Computed values

Crystal, Space group, Case, Theory, Remark, Formation energy in the +1 charge state with the Fermi level at the valence band maximum [eV], Formation energy in the 0 charge state with the Fermi level at the valence band maximum [eV]
zinc-blende InAs, "F-43m, no. 216", "Sn_In, at the allowed chemical potentials that minimize its formation energy", r²SCAN+rVV10 with HSE06 band edges, further charges may be stable, -0.48, -0.06